PdSeS (P3m1) by rMS-RPBEl (remark: doubtful: it includes the strain energy of another functional's geometry) => mixing enthalpy with respect to P3̄m1 PdSe₂ and P3̄m1 PdS₂ 10.15 meV per atom